First-principles data

We ran r2SCAN molecular dynamics on one impact of a neutral 25 eV Ar atom on bare Si(100)-p(2×2) surface with asymmetric dimers (incident at 55° from the normal, on a line that passes 0.80 Å from Si at the top and 1.31 Å from Si 1.4 Å below the top, slab at 0 K, at the moment of the greatest force on the projectile) (remark: one trajectory, not a mean) and found that its total force on the impinging particle is 23.2 eV/Å, its nearest-neighbour projectile–Si separation dNN is 1.63 angstrom, its depth z of the projectile (z = 0 at the topmost host atom, z > 0 below) is -1.19 angstrom and its projectile KE is 14.47 eV.